Calculated properties

[r2SCAN] Ga6Pt8Rh (R-3, #148): ⟨q_Bader⟩(Rh) = -0.38 e, ⟨q_Bader⟩(Pt) = -0.61 e, ⟨q_Bader⟩(Ga) = 0.88 e
[r2SCAN] Ni2Sr13 (P-1, #2): stiffness coefficient c11 = 26.5 GPa, stiffness coefficient c12 = 6.9 GPa, stiffness coefficient c13 = 7.3 GPa, stiffness coefficient c22 = 24.3 GPa, stiffness coefficient c23 = 10.1 GPa, stiffness coefficient c33 = 24.4 GPa